V<sub>2</sub>TiReS<sub>8</sub> [Amm2, No. 38] was studied in BEEF-vdW (remark: doubtful: it includes the strain energy of another functional's geometry), where its energy per atom referenced to the Pmm2-ordered phase with 57% unlike pairs equals 5.977 meV per atom.